HSE06 predicts that As on Si's site near the interface of SiO2 on Si0.75Ge0.25(001) strained to Si (1.2 Å deep in the a-SiO2 layer measured from interface 1, bonded to 4 O) (remark: one site in one model; includes a wider rearrangement of the stack; this method missed its lab check) has a vertical CTL from q = +1 to q = 0 with respect to the Si0.75Ge0.25 VBM of 0.66 eV, an ionic relaxation energy in charge state 0 after a vertical transition from charge state +1 of 0.33 eV, a vertical CTL from q = 0 to q = +1 with respect to the Si0.75Ge0.25 VBM of -0.05 eV, an ionic relaxation energy in charge state +1 after a vertical transition from charge state 0 of 0.37 eV and a total mass-weighted displacement, +1/0 of 3.9 amu^½ Å.